Calculated properties

the InAs model cluster InCl₂(H₂O)-AsH₂ at the second intermediate of its indium–arsenic bond cleavage by HF in aqueous medium (3 further explicit waters, etchant at 1 mol/L, a path on which the metal first binds the new group; at this point: with the bond whole and a new group other than water on the metal) was studied in ωB97M-V/SMD//B3LYP-D4, where its Wiberg bond order (WBO) of the indium–arsenic bond to the leaving group equals 0.52, its IAO-derived charge of the indium center equals 1.23 e, its IAO charge on the leaving As equals 0.30 e and its Wiberg bond index (WBI) for the new In-F bond equals 0.37.
the third transition state in the aqueous cleavage of the In-As bond of In(OH)2(H2O)-AsH2 (a cluster model of InAs) by water (helped by NH3) (3 further explicit waters, etchant at 1 mol/L, a path on which the metal first binds the new group; at this point: In-N breaks) was studied in ωB97M-V/SMD//B3LYP-D4, where its Wiberg bond order (WBO) of the indium–arsenic bond to the leaving group equals 0.48, its IAO-derived charge of the indium center equals 1.43 e and its IAO charge on the leaving As equals 0.29 e.
Within ωB97M-V/SMD//B3LYP-D4, the fourth transition state in the aqueous cleavage of the In-As bond of In(OH)2(H2O)-AsH2 (a cluster model of InAs) by acetic acid (3 further explicit waters, etchant at 1 mol/L, a path on which the metal first binds the new group; at this point: In-As breaks) (remark: the vibrations don't confirm a saddle) is found to have a Wiberg bond order (WBO) of the indium–arsenic bond to the leaving group of 0.10, an IAO-derived charge of the indium center of 1.56 e and an IAO charge on the leaving As of 0.14 e.
Within ωB97M-V/SMD//B3LYP-D4, the third intermediate in the aqueous cleavage of the In-As bond of In(OH)2(H2O)-AsH2 (a cluster model of InAs) by acetic acid (3 further explicit waters, etchant at 1 mol/L, a path on which the metal first binds the new group; at this point: with the bond whole and a new group other than water on the metal) is found to have a Wiberg bond order (WBO) of the indium–arsenic bond to the leaving group of 0.51, an IAO-derived charge of the indium center of 1.43 e and an IAO charge on the leaving As of 0.30 e.